Bi2Sb2S3Te3, v_Bi^0 defect in a sheet, 20-atom supercell, referenced to the pure elements; r²SCAN+rVV10 (remark: doubtful); energy of formation 2.33 eV
Pd3Te8 (R-3, rhombohedral), Pd_Te^0 defect (4-fold site), in the palladium-rich limit, using a cell of 33 atoms; rev-vdW-DF2 (remark: doubtful: it includes the strain energy of another functional's geometry); energy of formation 0.94 eV
SrAuZn2Ga (I4mm), neutral Zn vacancy, 25-atom cell, from the pure elements; optB88-vdW (remark: doubtful: it includes the strain energy of another functional's geometry); energy of formation 0.64 eV
Rh9Co2Zn (P4/mmm, tetragonal), v_Co^0 defect, 48-atom supercell, referenced to the pure elements; DFT (r2SCAN); energy of formation 1.87 eV
Hf3VS8 (P2/m, monoclinic), Va_S^0 defect (site 2 of 4), 24-atom supercell, referenced to the pure elements; HSE06+D3(BJ) (remark: doubtful: it includes the strain energy of another functional's geometry); energy of formation 4.38 eV
MgRuIrSn (F-43m, cubic), v_Ru^0 defect, 32-atom supercell, referenced to the pure elements; MS1 (remark: doubtful: it includes the strain energy of another functional's geometry); energy of formation 0.31 eV
K2NaTlI4 (P2/m, monoclinic), O_i^0 defect, 32-atom supercell, referenced to the pure elements; optB88-vdW (remark: doubtful: it includes the strain energy of another functional's geometry); energy of formation 0.08 eV
NiGaSn (F-43m, cubic), O_i^0 defect, 24-atom supercell, referenced to the pure elements; OFR2 (remark: doubtful: it includes the strain energy of another functional's geometry); energy of formation 1.18 eV
Ga6Al2AsSb7 (P3m1, trigonal), Ga_Al^0 defect (site 1 of 2), 48-atom supercell, referenced to the pure elements; DFT (PBEsol); energy of formation 0.01 eV
Ta2Ir2Au (P4/mbm, tetragonal), Ir_Ta^0 defect, 30-atom supercell, referenced to the pure elements; DFT (r2SCAN); energy of formation 1.19 eV
NpCo2 (Fd-3m), neutral Co vacancy, 24-atom cell, Np-rich; PET-OMat-S (machine-learned potential); energy of formation 1.21 eV
Ti2SnN (P63/mmc, hexagonal), v_Ti^0 defect, 32-atom supercell, referenced to the pure elements; SevenNet-l3i5 (machine-learned potential); energy of formation 2.14 eV
InGa2Al2N5 (I4mm, tetragonal), Al_Ga^0 defect (6-fold site), 50-atom supercell, referenced to the pure elements; vdW-DF2 (remark: doubtful: it includes the strain energy of another functional's geometry); energy of formation -3.31 eV
Co3Se4O10Cl2 (C2/m, monoclinic), v_Se^0 defect, 38-atom supercell, referenced to the pure elements; DFT (r2SCAN) (remark: doubtful); energy of formation 3.61 eV
Ta11Ru (C2/m, monoclinic), v_Ta^0 defect (site 4 of 5), in the tantalum-rich limit, using a cell of 24 atoms; DFT (r2SCAN); energy of formation 3.85 eV
Cd5ZnSe3Te3 (P3m1, trigonal), v_Te^0 defect (site 1 of 3), 36-atom supercell, referenced to the pure elements; PET-OMat-S (machine-learned potential); energy of formation 2.21 eV
CaIrCoSi2 (I-4m2, tetragonal), v_Si^0 defect, 25-atom supercell, referenced to the pure elements; DFT (PBEsol); energy of formation 3.82 eV
KICl2 (R-3m), neutral I-on-Cl antisite, 28-atom cell, from the pure elements; DFT (r2SCAN); energy of formation 0.56 eV
PtCuPS2 (Cmc21, orthorhombic), v_S^0 defect (next to 2 Cu and 2 Pt), 30-atom supercell, referenced to the pure elements; DFT (r2SCAN); energy of formation 2.27 eV
Hg6ZnSe3Te4 (Cm, monoclinic), Se_i^0 defect, 42-atom supercell, referenced to the pure elements; DFT (r2SCAN) (remark: doubtful: it includes the strain energy of another functional's geometry); energy of formation 1.10 eV
LaRu2GeSi (I4mm, tetragonal), v_La^0 defect, 25-atom supercell, referenced to the pure elements; DFT (PBEsol); energy of formation 5.06 eV
HgBr2 (P-3m1, trigonal), Cu_i^0 defect, in the bromine-rich limit, using a cell of 27 atoms; DFT-LDA (remark: doubtful: it includes the strain energy of another functional's geometry); energy of formation 0.97 eV
W2CoPt (I4/mmm, tetragonal), Co_W^0 defect, 36-atom supercell, referenced to the pure elements; r²SCAN+rVV10; energy of formation -0.35 eV
K2AuBr4 (P4/mmm, tetragonal), v_Br^0 defect, 28-atom supercell, referenced to the pure elements; PET-OMat-S (machine-learned potential); energy of formation 0.94 eV
TlMnAlF6 (P312, trigonal), He_i^0 defect, 27-atom supercell, referenced to the pure elements; hybrid DFT (HSE06); energy of formation 0.11 eV
Y6In2CO (Fm-3m, cubic), In_i^0 defect, 30-atom supercell, referenced to the pure elements; MS1 (remark: doubtful: it includes the strain energy of another functional's geometry); energy of formation 3.62 eV
Tl2Cu2SnSe4 (Fmm2, orthorhombic), Tl_Sn^0 defect, 36-atom supercell, referenced to the pure elements; WC (remark: doubtful: it includes the strain energy of another functional's geometry); energy of formation 0.68 eV
Y2PtN2 (I4/mmm, tetragonal), Pt_i^0 defect, 25-atom supercell, referenced to the pure elements; PET-MAD-S 1.6 (machine-learned potential); energy of formation 3.92 eV
Y4GeSnSe2 (I-4m2, tetragonal), v_Ge^0 defect, 32-atom supercell, referenced to the pure elements; mBEEF (remark: doubtful: it includes the strain energy of another functional's geometry); energy of formation 2.46 eV
In3Ga3As2Sb4 (Cm, monoclinic), In_Sb^0 defect (next to 4 In), 36-atom supercell, referenced to the pure elements; DFT (PBEsol) (remark: doubtful); energy of formation 1.17 eV
Ti2MoNi9 (P4/mmm), neutral Ni vacancy (site 1 of 4), 48-atom cell, from the pure elements; DFT (PBEsol); energy of formation 1.70 eV
In3PAs2 (Cm, monoclinic), In_i^0 defect, 36-atom supercell, referenced to the pure elements; PBEsol+D3(BJ) (remark: doubtful: it includes the strain energy of another functional's geometry); energy of formation 1.34 eV